{"formula": "intermetallic NiCu₅", "sg": "C2/m", "xc": "DFT-r2SCAN", "formation energy [eV per atom]": 0.01}
{"formula": "barium palladium aluminum silicide (BaPdAlSi₂)", "sg": "I-4m2", "xc": "DFT (LDA)", "remark": "doubtful: it includes the strain energy of another functional's geometry", "formation energy [eV per atom]": -0.62}
{"formula": "intermetallic LaAuGa₂", "sg": "Cmcm", "xc": "r²SCAN+SOC", "formation energy [eV per atom]": -0.75}
{"formula": "CsRb₂TaS₂Se₂", "sg": "Fmm2", "xc": "MS0", "formation energy [eV per atom]": -1.31}
{"formula": "ordered Ta₀.₂₅Nb₀.₇₅Zn", "sg": "I4mm", "xc": "DFT-HSE06", "formation energy [eV per atom]": 0.13}
{"formula": "ordered Ba₀.₂₅Sr₀.₇₅S", "sg": "P4/mmm", "xc": "PET-MAD-S 1.6+D3(BJ) (machine-learned potential)", "formation energy [eV per atom]": -2.56}
{"formula": "intermetallic CaAu₂GaAl", "sg": "I-4m2", "xc": "DFT-r2SCAN", "formation energy [eV per atom]": -0.63}
{"formula": "intermetallic Ni₃Pt", "sg": "P6₃/mmc", "xc": "DFT-HSE06", "formation energy [eV per atom]": -0.29}
{"formula": "ordered Hg₀.₄Zn₀.₆Se₀.₄Te₀.₆", "sg": "R3m", "xc": "DFT-PBEsol", "formation energy [eV per atom]": -0.34}
{"formula": "MgAg2SiS4", "sg": "I-42m", "xc": "DFT-r2SCAN", "formation energy [eV per atom]": -0.78}
{"formula": "lanthanum nickel antimonide (LaNiSb)", "sg": "P6₃/mmc", "xc": "WC", "remark": "doubtful: it includes the strain energy of another functional's geometry", "formation energy [eV per atom]": -0.80}
{"formula": "Ta4Nb3", "sg": "R-3m", "xc": "PET-OMAD-S (machine-learned potential)", "formation energy [eV per atom]": 0.00}